{"compound": "triclinic O6RuSr3", "space_group": "P1", "method": "r2SCAN", "Ru 4d orbital occupancy per atom": 5.4, "normalized first moment of the occupied Ru 4d projected density of states about EF [eV]": -4.88, "O 2p orbital occupancy per atom": 5.0, "normalized first moment of the occupied O 2p projected density of states about EF [eV]": -2.52}